Relaxed structures from a DFT study of an N vacancy near the interface of SiO2 on GaN(1-100)

They can include metastable forms and reference structures, such as a clean host or a free molecule. Learned potentials proposed many of the starting structures, and made any amorphous part.

A periodic cell (Ga80H4N79O70Si35, charge -1), relaxed in r2SCAN:
268
Lattice="12.7344 0 0 0 10.3688 0 -0.7418 0.9081 25.2844" pbc="T T T"
N 10.872 4.687 0.406
Ga 10.889 2.713 0.597
N 4.542 4.83 0.639
Ga 1.371 8.03 0.632
N 1.448 10.021 0.612
Ga 1.385 2.782 0.703
N 7.68 4.593 0.687
N 1.377 4.735 0.679
Ga 10.916 7.915 0.67
Ga 7.702 8.004 0.681
N 10.838 9.871 0.65
Ga 4.569 2.871 0.819
Ga 4.511 8.05 0.849
N 4.6 10.004 0.843
Ga 7.712 2.683 0.944
N 7.678 9.974 0.906
Ga 12.504 0.218 1.518
Ga 9.306 5.343 1.532
Ga 12.462 5.405 1.486
N 12.492 2.169 1.578
Ga 2.937 5.474 1.625
N 9.301 7.291 1.595
N 12.535 7.357 1.605
Ga 9.333 0.191 1.732
Ga 2.965 0.27 1.719
N 9.385 2.133 1.715
N 2.961 2.224 1.701
Ga 6.144 5.412 1.661
N 2.882 7.416 1.726
N 6.134 7.356 1.688
Ga 6.131 0.254 1.85
N 6.094 2.192 1.836
Ga 12.49 2.794 3.429
N 9.302 4.73 3.383
N 12.486 4.758 3.351
Ga 9.311 7.943 3.444
N 12.526 9.94 3.381
Ga 9.357 2.78 3.52
Ga 2.939 2.854 3.524
N 2.935 4.811 3.457
N 6.12 4.785 3.493
Ga 6.131 7.983 3.53
Ga 12.52 7.975 3.466
N 9.333 9.897 3.525
N 2.949 9.973 3.519
Ga 6.13 2.837 3.614
Ga 2.882 8.017 3.584
N 6.131 9.933 3.617
Ga 10.896 5.373 4.309
N 10.9 7.316 4.31
Ga 1.337 0.234 4.401
N 10.941 2.1 4.396
N 1.336 2.2 4.394
N 7.755 2.161 4.443
Ga 4.52 5.437 4.413
Ga 7.744 5.393 4.385
Ga 1.313 5.451 4.381
N 7.735 7.337 4.409
N 4.52 7.381 4.436
Ga 10.959 10.505 4.408
Ga 4.524 0.24 4.471
Ga 7.759 0.204 4.457
N 4.518 2.194 4.462
N 1.304 7.399 4.553
N 10.822 4.671 6.123
Ga 10.905 2.766 6.215
Ga 1.327 2.859 6.231
N 1.306 4.822 6.218
N 4.534 4.788 6.243
N 7.72 4.752 6.221
Ga 11.033 7.75 6.232
Ga 7.761 7.989 6.247
N 10.992 9.821 6.244
N 1.377 10.002 6.234
Ga 4.54 2.841 6.278
Ga 7.761 2.799 6.27
Ga 4.553 8.017 6.277
N 7.762 9.938 6.274
N 4.548 9.97 6.286
Ga 1.296 8.047 6.559
Ga 12.353 5.567 7.013
N 2.934 2.216 7.149
N 12.492 2.186 7.144
Ga 2.924 5.441 7.144
Ga 6.145 5.423 7.146
Ga 9.32 5.386 7.13
N 9.336 7.334 7.144
Ga 9.393 10.531 7.149
Ga 2.95 0.259 7.176
N 9.34 2.127 7.182
N 6.152 2.186 7.165
N 3.021 7.374 7.241
N 6.158 7.372 7.167
Ga -0.206 10.6 7.173
Ga 6.159 10.6 7.164
Ga -0.22 2.888 8.941
N -0.209 4.864 8.905
Ga 0.061 8.092 8.931
Ga 6.177 2.845 8.988
Ga 9.354 2.83 9.004
Ga 2.97 2.863 8.967
N 2.969 4.811 8.979
N 6.182 4.797 8.99
N 9.368 4.781 8.981
Ga 6.185 8.017 9.001
Ga 9.435 8.009 8.96
N -0.184 10.048 9.026
N 2.977 9.991 9.008
N 6.167 9.968 8.988
N 9.378 9.965 8.998
Ga 3.004 8.036 9.084
N 1.372 2.225 9.849
N 4.577 2.198 9.864
N 7.753 2.216 9.947
N 10.948 2.236 9.928
Ga 7.791 5.415 9.917
Ga 1.373 5.494 9.885
Ga 4.573 5.46 9.87
Ga 10.966 5.458 9.895
N 7.816 7.366 9.853
N 11.077 7.41 9.856
Ga 1.402 10.629 9.948
Ga 4.574 10.606 9.911
Ga 7.763 10.627 9.865
Ga 10.967 10.638 9.907
N 4.609 7.406 9.996
N 1.508 7.415 10.173
Ga 1.387 2.899 11.625
Ga 7.811 8.049 11.63
Ga 4.566 2.867 11.655
N 4.58 4.823 11.678
N 1.37 4.851 11.703
Ga 11.023 8.027 11.7
N 4.556 9.977 11.737
N 7.747 9.995 11.672
N 10.974 9.976 11.721
Ga 7.732 2.849 11.801
Ga 10.957 2.884 11.753
N 7.806 4.791 11.785
N 10.93 4.834 11.768
N 1.415 9.97 11.777
Ga 4.608 8.041 11.851
Ga 1.462 8.042 12.036
N 2.963 2.254 12.515
N -0.153 2.174 12.604
N 9.36 2.17 12.631
Ga 2.994 5.443 12.635
Ga 6.171 5.396 12.641
N 6.289 7.352 12.613
N 9.378 7.445 12.615
Ga 9.354 10.602 12.581
N 6.105 2.159 12.716
Ga -0.195 5.399 12.729
Ga -0.182 10.57 12.69
Ga 2.987 10.642 12.727
Ga 6.162 10.562 12.663
Ga 9.37 5.464 12.779
N -0.209 7.35 12.9
N 3.152 7.386 13.14
H 9.389 2.448 13.614
O 2.885 4.484 14.144
Si 0.043 2.791 14.228
Si 2.902 2.898 14.151
O -0.197 4.372 14.243
O 6.014 4.431 14.179
Si 9.268 8.196 14.226
O 6.136 9.557 14.195
O 9.209 9.793 14.182
H 2.933 10.322 14.209
Si 5.769 2.86 14.314
Si 6.419 7.984 14.254
O -0.205 9.64 14.274
Si 12.181 8.094 14.498
O 9.455 5.041 14.565
O 1.515 2.338 14.778
O 4.282 2.395 14.818
Si 3.684 7.484 14.899
O 7.883 7.613 14.871
O 10.64 7.758 14.936
O 11.664 1.946 15.045
O 5.268 7.102 14.975
O 6.68 2.159 15.418
O 0.201 7.401 15.747
O 3.713 8.924 15.697
O 2.907 6.452 15.871
Si 9.352 4.727 16.137
O 7.894 4.152 16.513
Si 11.371 2.317 16.583
O 10.37 3.551 16.585
Si 7.273 2.709 16.808
O 8.26 1.492 17.127
O 9.614 5.892 17.228
O 0.027 2.762 17.262
Si 3.91 9.184 17.297
O 10.791 1.054 17.407
Si 0.114 7.601 17.364
Si 2.811 6.436 17.497
O 0.405 9.181 17.575
O 2.804 10.316 17.66
O 1.263 6.607 17.937
O 3.641 7.738 17.995
O 5.298 9.657 18.013
O 6.292 2.937 18.057
Si 9.371 1.094 18.186
O 3.44 5.121 18.193
O 11.495 7.292 18.174
Si 1.44 10.012 18.48
Si 10.124 6.551 18.605
Si 0.426 2.534 18.809
O 9.038 10.042 18.798
O 0.812 0.994 19.054
O 1.635 3.5 19.124
O 8.946 7.53 19.118
O 9.41 2.251 19.321
O 4.137 2.796 19.36
Si 3.107 4.029 19.353
Si 5.726 2.563 19.511
Si 5.632 9.856 19.615
O 1.825 9.038 19.686
O 11.943 2.954 19.764
Si 8.563 8.914 19.833
O 6.037 1.03 19.871
O 10.426 5.613 19.919
O 6.948 8.993 20.048
Si 10.588 2.404 20.427
O 4.315 9.543 20.531
O 6.361 3.455 20.712
O 3.154 4.647 20.836
Si 2.905 8.771 20.836
O 3.267 7.214 20.878
O 10.889 0.919 20.959
O 8.149 5.35 21.139
O 5.466 5.863 21.232
O 9.43 9.099 21.205
Si 9.75 5.096 21.312
O 10.072 3.511 21.477
Si 6.673 4.812 21.53
Si 3.864 5.896 21.534
O 12.06 8.986 21.778
Si 10.716 9.913 21.795
O 2.061 9.132 22.157
O 10.329 5.778 22.696
Si 0.58 9.283 22.805
O 6.683 4.673 23.15
O 3.446 5.82 23.107
O 0.308 10.871 23.121
O 10.518 10.417 23.309
O 8.197 11.031 23.831
O 2.615 0.88 23.855
O 8.245 6.596 23.94
O 5.409 11.068 23.895
Si 9.854 6.461 24.104
O 5.598 6.806 24.124
Si 6.871 5.843 24.248
O 0.538 8.425 24.169
Si 9.732 1.019 24.296
Si 1.082 1.28 24.28
O 10.08 2.584 24.362
O 0.776 2.844 24.378
Si 4.007 6.625 24.385
O 10.419 7.92 24.372
Si 4.013 1.293 24.52
H 6.976 8.734 24.453
Si 6.845 1.162 24.552
O 4.053 2.89 24.557
O 3.446 8.104 24.553
O 6.935 2.737 24.657
H 0.671 5.983 24.998

A periodic cell (Ga80H4N79O70Si35, charge -1), relaxed in r2SCAN:
268
Lattice="12.7344 0 0 0 10.3688 0 -0.7418 0.9081 25.2844" pbc="T T T"
N 10.891 4.744 0.406
Ga 10.904 2.771 0.593
N 4.572 4.878 0.636
Ga 10.924 7.972 0.623
Ga 1.397 8.079 0.592
N 10.846 9.93 0.633
N 1.465 10.072 0.584
Ga 1.405 2.833 0.685
N 7.711 4.644 0.698
N 1.398 4.785 0.668
Ga 7.723 8.051 0.669
Ga 4.592 2.921 0.813
Ga 4.553 8.095 0.793
N 4.624 10.052 0.814
N 7.694 10.022 0.89
Ga 7.732 2.735 0.959
Ga 12.519 0.277 1.488
Ga 12.483 5.463 1.471
N 12.545 7.415 1.536
N 12.511 2.227 1.565
Ga 9.338 5.402 1.551
Ga 2.963 5.518 1.609
N 9.323 7.349 1.581
N 2.927 7.46 1.65
Ga 9.343 0.25 1.716
Ga 2.986 0.318 1.687
N 9.409 2.195 1.726
N 2.979 2.269 1.684
Ga 6.169 5.463 1.665
N 6.157 7.406 1.682
Ga 6.147 0.299 1.837
N 6.11 2.24 1.839
N 12.504 4.821 3.338
Ga 12.51 2.869 3.413
N 2.966 4.84 3.443
N 9.353 4.81 3.423
Ga 9.334 8.008 3.43
Ga 12.525 8.036 3.373
N 12.524 10.012 3.354
Ga 2.962 2.889 3.512
Ga 9.374 2.863 3.529
N 6.152 4.834 3.501
Ga 6.153 8.031 3.533
Ga 2.943 8.059 3.489
N 2.964 10.019 3.487
N 9.344 9.969 3.509
Ga 6.147 2.883 3.619
N 6.145 9.982 3.606
N 1.359 7.398 4.324
N 10.932 7.393 4.275
Ga 1.348 0.296 4.361
Ga 10.958 0.28 4.365
N 7.776 2.219 4.449
N 10.966 2.24 4.415
N 1.35 2.255 4.383
Ga 1.337 5.462 4.359
Ga 4.54 5.473 4.412
Ga 7.775 5.455 4.398
Ga 10.961 5.46 4.366
N 4.533 7.417 4.418
N 7.763 7.398 4.409
Ga 4.533 0.276 4.461
Ga 7.77 0.258 4.454
N 4.533 2.232 4.461
Ga 11.184 8.079 6.112
Ga 1.338 2.874 6.242
N 1.317 4.843 6.226
N 4.544 4.826 6.249
N 7.781 4.819 6.239
N 11.008 4.855 6.242
Ga 1.09 8.071 6.155
N 1.373 10.033 6.186
N 10.927 10.042 6.189
Ga 4.541 2.868 6.284
Ga 7.775 2.861 6.279
Ga 10.969 2.881 6.262
Ga 4.486 8.032 6.269
Ga 7.81 8.027 6.255
N 4.539 9.983 6.269
N 7.757 9.978 6.27
N 2.941 2.208 7.143
Ga 6.166 5.446 7.149
Ga 2.912 5.47 7.144
N 6.146 7.396 7.143
N 9.486 7.41 7.106
Ga 9.366 10.621 7.146
Ga 12.52 10.596 7.144
N 6.162 2.206 7.155
N 9.364 2.217 7.178
N 12.519 2.185 7.178
Ga 9.404 5.459 7.155
N 2.826 7.419 7.159
Ga 2.933 10.611 7.155
Ga 6.147 10.61 7.154
Ga -0.182 5.567 7.364
N -0.201 9.811 8.941
Ga -0.226 2.757 9.021
Ga 2.947 2.811 8.971
Ga 6.165 2.83 8.988
Ga 9.354 2.811 9.023
N 2.947 4.772 8.974
N 6.17 4.784 8.987
N 9.36 4.764 8.997
Ga -0.143 7.748 8.996
Ga 2.926 7.993 9.038
Ga 6.147 8.008 8.989
Ga 9.41 7.993 8.956
N 2.959 9.941 8.979
N 9.352 9.949 8.971
N 6.146 9.959 8.976
N -0.223 4.662 9.125
N 7.779 7.342 9.831
N 1.378 2.09 9.873
N 4.565 2.164 9.86
N 7.741 2.191 9.945
Ga 4.551 5.422 9.868
Ga 7.775 5.39 9.922
Ga 1.361 10.484 9.918
Ga 10.967 10.514 9.886
Ga 4.543 10.57 9.896
Ga 7.746 10.602 9.862
N 10.922 2.112 9.955
Ga 1.377 5.403 9.956
Ga 10.923 5.358 9.993
N 10.936 7.309 9.985
N 4.553 7.372 9.956
N 1.455 7.338 10.167
Ga 1.377 2.81 11.64
Ga 7.785 8.001 11.624
Ga 4.55 2.82 11.656
N 4.558 4.779 11.677
N 4.531 9.928 11.719
N 7.725 9.947 11.662
N 10.955 9.905 11.725
Ga 7.717 2.807 11.803
Ga 10.941 2.791 11.781
N 10.896 4.739 11.844
N 1.37 4.77 11.764
N 7.786 4.75 11.79
Ga 4.571 7.992 11.828
Ga 10.966 7.96 11.78
N 1.385 9.889 11.767
Ga 1.425 7.968 12.041
N 2.959 2.191 12.529
N -0.162 2.099 12.629
N 9.331 2.107 12.646
Ga 6.147 5.352 12.641
N 6.255 7.309 12.603
Ga 6.136 10.516 12.649
Ga 9.33 10.544 12.578
N 6.093 2.112 12.714
Ga 2.987 5.378 12.677
N 9.318 7.387 12.659
Ga -0.201 10.499 12.694
Ga 2.961 10.578 12.712
Ga -0.214 5.316 12.771
Ga 9.335 5.406 12.816
N -0.241 7.272 12.931
N 3.12 7.335 13.139
H 9.353 2.376 13.631
Si 2.907 2.824 14.171
O 2.913 4.412 14.185
O 5.992 4.384 14.177
Si 6.381 7.943 14.248
O 6.099 9.516 14.182
O 9.174 9.748 14.186
H 2.889 10.243 14.189
Si 0.044 2.715 14.255
Si 5.764 2.809 14.315
O -0.19 4.295 14.285
Si 9.221 8.152 14.257
O -0.227 9.575 14.281
Si 12.149 8.034 14.521
O 9.433 5.017 14.603
O 1.519 2.262 14.795
O 4.289 2.311 14.827
Si 3.653 7.454 14.898
O 7.832 7.582 14.901
O 5.232 7.058 14.965
O 10.603 7.721 14.959
O 11.658 1.881 15.073
O 6.7 2.143 15.42
O 3.7 8.895 15.696
O 0.168 7.346 15.77
O 2.873 6.429 15.876
Si 9.346 4.702 16.172
Si 11.361 2.282 16.602
O 10.362 3.518 16.596
O 7.886 4.139 16.558
Si 7.257 2.694 16.825
O 8.232 1.472 17.163
O 0.021 2.729 17.274
O 9.626 5.869 17.256
Si 3.911 9.16 17.294
O 10.773 1.03 17.435
Si 0.109 7.58 17.381
Si 2.802 6.414 17.504
O 0.414 9.162 17.558
O 2.811 10.297 17.663
O 1.259 6.59 17.96
O 3.646 7.712 17.992
O 5.304 9.635 18.004
O 6.251 2.93 18.053
Si 9.354 1.09 18.214
O 3.435 5.099 18.197
O 11.492 7.298 18.202
Si 1.443 9.988 18.476
Si 10.126 6.546 18.628
Si 0.426 2.506 18.818
O 9.026 10.045 18.842
O 0.808 0.964 19.064
O 1.644 3.462 19.124
O 8.948 7.525 19.14
O 9.403 2.272 19.324
O 4.144 2.8 19.426
Si 3.101 4.022 19.371
Si 5.733 2.558 19.527
Si 5.637 9.85 19.604
O 1.827 9 19.671
O 11.95 2.942 19.774
O 6.057 1.02 19.857
O 10.44 5.609 19.937
Si 8.556 8.903 19.861
O 6.938 8.975 20.06
Si 10.584 2.409 20.429
O 4.309 9.565 20.51
O 6.399 3.435 20.724
O 3.11 4.675 20.84
Si 2.912 8.783 20.828
O 10.865 0.915 20.941
O 3.296 7.237 20.911
O 8.16 5.352 21.145
O 5.463 5.829 21.215
O 9.42 9.09 21.237
Si 9.759 5.096 21.326
O 10.079 3.511 21.49
Si 6.686 4.805 21.535
Si 3.867 5.895 21.54
O 12.062 9.016 21.77
Si 10.706 9.924 21.8
O 2.069 9.189 22.134
O 10.345 5.784 22.703
Si 0.588 9.33 22.781
O 3.47 5.818 23.117
O 0.322 10.918 23.098
O 6.697 4.694 23.156
O 10.532 10.465 23.306
O 2.634 0.943 23.83
O 8.211 11.093 23.808
O 8.261 6.624 23.926
O 5.43 11.134 23.87
Si 9.868 6.496 24.095
O 5.627 6.832 24.112
O 0.557 8.464 24.137
Si 6.896 5.868 24.249
Si 9.744 1.08 24.281
Si 1.098 1.332 24.253
O 10.421 7.966 24.33
O 10.092 2.645 24.355
O 0.787 2.896 24.358
Si 4.037 6.654 24.372
H 6.986 8.778 24.441
Si 6.862 1.218 24.54
Si 4.032 1.352 24.497
O 4.077 2.949 24.546
O 3.494 8.144 24.499
O 6.963 2.789 24.671
H 0.693 6.035 24.988

A periodic cell (Ga80H4N79O70Si35, charge -4, net moment 1 μB), relaxed in r2SCAN:
268
Lattice="12.7344 0 0 0 10.3688 0 -0.7418 0.9081 25.2844" pbc="T T T"
N 10.879 4.706 0.377
Ga 10.894 2.732 0.591
N 4.568 4.838 0.613
Ga 1.375 8.028 0.629
N 10.827 9.89 0.625
N 1.452 10.023 0.585
Ga 1.391 2.784 0.694
N 7.696 4.609 0.672
N 1.388 4.736 0.657
Ga 10.912 7.93 0.651
Ga 7.699 8.015 0.669
Ga 4.576 2.877 0.817
Ga 4.523 8.056 0.829
N 4.607 10.014 0.817
Ga 7.717 2.699 0.949
N 7.674 9.989 0.88
Ga 12.505 0.221 1.52
N 12.494 2.173 1.548
Ga 12.478 5.416 1.491
Ga 9.326 5.367 1.55
Ga 2.953 5.471 1.613
N 9.295 7.313 1.561
N 12.524 7.367 1.553
Ga 9.325 0.212 1.723
Ga 2.965 0.263 1.722
N 2.969 2.214 1.673
N 9.39 2.156 1.706
Ga 6.156 5.423 1.672
N 2.905 7.412 1.671
N 6.14 7.366 1.677
Ga 6.13 0.261 1.849
N 6.1 2.202 1.828
N 12.498 4.754 3.328
Ga 12.509 2.803 3.418
N 2.98 4.774 3.41
N 9.332 4.767 3.394
Ga 9.314 7.966 3.431
N 12.497 9.936 3.357
Ga 2.94 2.825 3.519
Ga 9.364 2.825 3.521
N 6.148 4.787 3.488
Ga 6.128 7.988 3.542
Ga 12.517 7.961 3.451
N 2.949 9.942 3.5
N 9.318 9.926 3.499
Ga 6.133 2.84 3.622
Ga 2.881 7.982 3.563
N 6.129 9.939 3.606
N 1.34 2.121 4.341
N 10.885 7.347 4.278
Ga 10.939 0.227 4.37
N 7.765 2.181 4.441
N 10.949 2.18 4.38
Ga 1.354 5.408 4.36
Ga 4.531 5.417 4.414
Ga 7.767 5.42 4.392
Ga 10.947 5.419 4.353
N 1.315 7.325 4.407
N 4.524 7.36 4.421
N 7.741 7.362 4.402
Ga 1.319 10.524 4.421
Ga 4.509 0.218 4.476
Ga 7.755 0.22 4.462
N 4.524 2.175 4.454
N 1.484 4.608 6.114
Ga 1.381 2.721 6.204
Ga 10.952 2.815 6.233
N 10.96 4.75 6.177
N 4.582 4.767 6.241
N 7.781 4.794 6.228
Ga 11.115 8.051 6.184
N 1.322 9.924 6.241
N 10.876 10.06 6.193
Ga 4.535 2.818 6.283
Ga 7.766 2.844 6.272
Ga 4.491 7.979 6.287
Ga 7.792 8.001 6.256
N 4.533 9.934 6.279
N 7.738 9.956 6.276
Ga 0.816 7.765 6.614
Ga 2.932 5.42 7.123
Ga 6.175 5.43 7.14
Ga 9.419 5.439 7.122
Ga -0.068 5.49 7.06
N 9.427 7.387 7.117
Ga 9.339 0.26 7.152
N 2.969 2.117 7.163
N 6.163 2.183 7.16
N 9.341 2.214 7.191
N 12.514 2.165 7.156
N 2.949 7.341 7.225
N 6.165 7.376 7.155
Ga 2.896 10.518 7.162
Ga 6.129 10.59 7.157
Ga 12.496 10.558 7.168
Ga 9.439 8.025 8.943
Ga -0.029 8.062 8.944
Ga -0.214 2.825 8.966
Ga 2.964 2.825 8.951
Ga 6.169 2.84 8.982
Ga 9.349 2.864 9.011
N -0.198 4.759 8.991
N 2.966 4.773 8.979
N 6.186 4.793 8.992
N 9.374 4.81 8.988
Ga 2.936 7.987 9.046
Ga 6.16 8.01 8.989
N 2.957 9.943 9.021
N 6.15 9.964 8.992
N 9.354 9.984 8.994
N -0.218 10.066 9.063
N 7.804 7.377 9.849
N 1.39 2.18 9.873
N 4.577 2.175 9.87
Ga 4.559 5.448 9.854
Ga 7.791 5.427 9.904
Ga 10.982 5.439 9.901
Ga 1.367 5.475 9.89
N 11.023 7.39 9.915
Ga 1.385 10.59 9.95
Ga 4.546 10.581 9.898
Ga 7.746 10.628 9.862
Ga 10.939 10.641 9.919
N 7.745 2.219 9.954
N 10.918 2.227 9.953
N 4.588 7.391 9.992
N 1.497 7.383 10.226
Ga 1.386 2.885 11.621
Ga 4.557 2.859 11.642
Ga 7.798 8.045 11.626
N 1.369 4.831 11.734
N 4.574 4.815 11.682
Ga 10.997 8.019 11.721
N 4.543 9.966 11.745
N 7.732 9.993 11.683
N 10.951 9.968 11.748
Ga 7.724 2.851 11.793
Ga 10.947 2.88 11.759
N 7.801 4.795 11.792
N 10.921 4.826 11.803
Ga 4.586 8.025 11.835
N 1.403 9.954 11.806
Ga 1.457 8.022 12.039
N 2.962 2.247 12.534
N -0.158 2.164 12.621
Ga 2.987 5.441 12.637
Ga 6.162 5.393 12.63
N 6.278 7.35 12.635
Ga 9.335 10.603 12.59
N 6.096 2.155 12.727
N 9.344 2.17 12.65
Ga -0.199 5.388 12.736
N 9.35 7.445 12.654
Ga -0.196 10.555 12.693
Ga 2.976 10.63 12.729
Ga 6.143 10.554 12.659
Ga 9.36 5.464 12.779
N -0.229 7.34 12.932
N 3.168 7.374 13.189
H 9.363 2.455 13.63
Si 0.047 2.788 14.228
Si 2.905 2.896 14.155
O 6.014 4.436 14.191
O 2.901 4.483 14.163
Si 9.252 8.204 14.247
O 6.126 9.561 14.213
O 9.194 9.802 14.208
H 2.94 10.34 14.221
Si 5.762 2.865 14.305
O -0.203 4.365 14.273
Si 6.414 7.987 14.265
O -0.226 9.639 14.304
Si 12.162 8.09 14.504
O 9.437 5.038 14.589
O 1.517 2.345 14.801
O 4.283 2.4 14.845
Si 3.695 7.471 14.904
O 7.872 7.63 14.915
O 5.283 7.116 15.034
O 10.622 7.77 14.975
O 11.669 1.944 15.063
O 6.688 2.18 15.419
O 3.696 8.915 15.72
O 0.187 7.394 15.763
O 2.919 6.447 15.9
Si 9.351 4.731 16.15
Si 11.368 2.321 16.587
O 10.364 3.552 16.614
O 7.897 4.168 16.572
Si 7.26 2.723 16.811
O 8.238 1.501 17.152
O 9.633 5.899 17.24
O 0.021 2.758 17.284
Si 3.916 9.178 17.302
O 10.783 1.059 17.418
Si 0.119 7.606 17.367
Si 2.817 6.441 17.514
O 0.417 9.188 17.578
O 2.824 10.32 17.689
O 6.256 2.936 18.048
O 1.268 6.617 17.957
O 3.649 7.739 18.025
O 5.31 9.65 18.015
Si 9.363 1.108 18.192
O 3.441 5.124 18.218
O 11.506 7.312 18.2
Si 1.451 10.009 18.489
Si 10.135 6.561 18.612
Si 0.425 2.527 18.821
O 9.027 10.058 18.812
O 0.817 0.988 19.07
O 1.641 3.487 19.128
O 8.954 7.54 19.122
O 9.41 2.271 19.322
O 4.137 2.801 19.402
Si 3.104 4.033 19.372
Si 5.728 2.564 19.515
Si 5.637 9.855 19.614
O 1.829 9.025 19.687
O 11.952 2.956 19.784
Si 8.567 8.92 19.842
O 6.045 1.028 19.863
O 10.436 5.617 19.919
O 6.95 8.99 20.054
Si 10.586 2.409 20.432
O 4.316 9.554 20.525
O 6.391 3.443 20.705
O 3.123 4.661 20.848
Si 2.912 8.771 20.84
O 10.882 0.914 20.929
O 3.294 7.221 20.876
O 8.154 5.352 21.112
O 5.462 5.832 21.202
O 9.433 9.102 21.209
Si 9.755 5.106 21.316
O 10.071 3.518 21.476
Si 6.685 4.806 21.527
Si 3.868 5.895 21.544
O 12.065 9.002 21.762
Si 10.72 9.923 21.8
O 2.066 9.141 22.146
O 10.342 5.795 22.678
Si 0.583 9.297 22.802
O 6.699 4.665 23.134
O 3.448 5.824 23.104
O 0.321 10.885 23.096
O 10.52 10.459 23.291
O 2.622 0.901 23.825
O 8.191 11.056 23.796
O 8.25 6.587 23.884
O 5.41 11.099 23.859
Si 9.857 6.476 24.099
O 5.615 6.791 24.062
O 0.543 8.429 24.146
Si 6.888 5.84 24.244
Si 9.721 1.046 24.292
Si 1.089 1.289 24.274
O 10.061 2.612 24.335
O 0.777 2.853 24.349
O 10.39 7.954 24.32
Si 4.031 6.633 24.381
H 6.943 8.75 24.436
Si 6.842 1.181 24.54
Si 4.015 1.311 24.51
O 4.058 2.909 24.536
O 3.498 8.125 24.503
O 6.938 2.755 24.65
H 0.678 5.986 24.979
